Ca3PbS [Pm-3m], at 1 GPa / PBEsol / lattice constant a: 5.230 Å / density: 4.173 g/cm³ / mean distance to the nearest neighbour: 2.832 Å / mean distance from the S site to its 6 nearest neighbours: 2.615 Å
Ni₂Fe₃ [Fmmm, No. 69], (001) biaxial strain, ε = +0.5% / EAM (force field) / energy relative to the unstrained cell: 0.633 meV/atom / mean in-plane stress, positive in tension: 1.785 GPa
CdHgSSe [R3m] / LDA / volume: 25.6 Å³/atom
IrRuNb₂O₈ [Cmmm, No. 65] / LAK / density of states within about 0.4 eV of the Fermi level: 0.277 states/eV per atom / spin polarisation near the Fermi level: -36.54 % / largest spin moment on one atom: 0.922 μB